[r2SCAN+rVV10] anatase TiO2 co-doped with 1 Sr and 2 Ta on Ti sites per 8 formula units, lowest arrangement found, stress-free, space group P1 (remark: not checked against measurements): fractional contribution of oxygen to the valence band edge = 0.94, fractional contribution of titanium to the valence band edge = 0.05, Ti character of the CBM = 0.93
[r2SCAN+rVV10] rutile-structured TiO2 with 2 aluminum substituted for titanium and 1 missing oxygen atom per 8 formula units, lowest arrangement found, stress-free, space group Cm (remark: not checked against measurements; a lower form of the rutile cell exists): fractional contribution of oxygen to the valence band edge = 0.98, Ti character of the CBM = 0.89, O character of the CBM = 0.09
[r2SCAN+rVV10] rutile TiO2, (001) film at -0.5% biaxial strain, space group P42/mnm (remark: not checked against measurements): fractional contribution of oxygen to the valence band edge = 0.98, Ti character of the CBM = 0.97
[r2SCAN+rVV10] SrTiO3 (perovskite, 8 f.u. cell, 7 Hf in place of Ti), one quasi-random cell, stress-free, space group P-1 (remark: not checked against measurements): fractional contribution of oxygen to the valence band edge = 0.95, Ti character of the CBM = 0.72, Hf character of the CBM = 0.17, O character of the CBM = 0.08